r²SCAN predicts that Na2PtAs2 (P4/mbm) has a calculated band gap of 0.00 eV.